According to HISS, the (010) surface of MnSbSe2Br (Pnma) (7.9 Å film) (remark: not the ground state) has a theoretical band gap Eg of 2.6 eV.